First-principles data

crystal; case; theory; resistivity–mean free path product in the basal plane [10⁻¹⁶ Ω m²]; ρλ figure of merit for c-axis transport [10⁻¹⁶ Ω m²]; avg. in-plane stress (+ = tension) [GPa]
body-centered cubic Mo; (111) biaxial strain, ε = +1.6%; r²SCAN; 6.400; 6.416; 6.471